Calculated properties

Crystal & Space group & Case & Functional & Electronic DOS in a window of about ±0.4 eV centered on the Fermi energy [states/eV per atom] \\
\hline
Ge5Si10C & P3m1, trigonal & biaxial ε∥ = +2%, (0001) plane & rMS-RPBEl & 0.056 \\